DFT results

HISS predicts that NiAu<sub>2</sub>Zn (P4/mmm) (remark: doubtful) has a density of states within about 0.4 eV of the Fermi level of 0.202 states/eV per atom.

r²SCAN-L gives a substitutional Pt impurity at the Fe site (Pt<sub>Fe</sub>) in FeAl (iron monoaluminide) (Pm-3m) (25% Pt-doped) (remark: doubtful: the result may owe much to the strain of another method's geometry) a density of states within about 0.4 eV of the Fermi level of 0.948 states/eV per atom, a spin polarisation near the Fermi level of -43.06 %, a net spin moment of the cell of 4.605 μB and a largest spin moment on one atom of 1.729 μB.

optPBE-vdW gives Zr10In3Bi3 (P-62m) a density of states within about 0.4 eV of the Fermi level of 0.740 states/eV per atom.

r²SCAN predicts that a neutral Ga-site vacancy (V<sub>Ga</sub>) in Ba<sub>3</sub>Ga<sub>2</sub>Si<sub>2</sub> (Immm) (35-atom simulation cell) has a density of states within about 0.4 eV of the Fermi level of 0.453 states/eV per atom.

PBEsol gives neutral C on the N site (C<sub>N</sub>) in Ta<sub>2</sub>CN (P-6m2) (32-atom simulation cell) a density of states within about 0.4 eV of the Fermi level of 0.530 states/eV per atom.

HSE12s predicts that a substitutional N impurity at the O site (N<sub>O</sub>) in La<sub>5</sub>Si<sub>3</sub>O (Fmmm) (substitution level 1/4) (remark: doubtful: the cells may differ in a second way, such as a distortion that only some of them made, so their differences needn't come from the stated change) has a density of states within about 0.4 eV of the Fermi level of 0.640 states/eV per atom.

WC gives Pt<sub>2</sub>Te<sub>3</sub> (R-3m) a density of states within about 0.4 eV of the Fermi level of 0.342 states/eV per atom.

HSE12s gives a neutral W-site vacancy (V<sub>W</sub>) (site 3 of 4) in W<sub>5</sub>Mo<sub>7</sub> (P2/m) (24-atom simulation cell) a density of states within about 0.4 eV of the Fermi level of 0.435 states/eV per atom.